First-principles data

Formula, Symmetry, System, Method, Formation enthalpy [eV per atom]
KIr2Sb2, I4/mmm, non-spin-polarized, DFT (r2SCAN), -0.36
NaAgCu2O4, C2/m, -, r²SCAN+rVV10, -0.85
Zr3Ti3B2S4, P3m1, -, DFT (r2SCAN), -1.44
Au2Ga2Sn, P63/mmc, -, DFT (r2SCAN), -0.20
Na3Cu2Fe2O8, Pm, -, r²SCAN+U, -1.34
Hg2O, C2/c, -, r²SCAN+rVV10, -0.29
Rb2SnTa2O7, Fmm2, -, DFT (r2SCAN), -2.55
TbPdGe2, Immm, -, DFT (r2SCAN), -0.82
NaScCoH5, P4/nmm, -, DFT (r2SCAN), -0.44
kagome FeSn, P6/mmm, -, DFT (r2SCAN), 0.07
LiAgB2O4, P21, -, r²SCAN+rVV10, -2.06
BaNd2MnS5, I4/mcm, -, DFT (r2SCAN), -2.13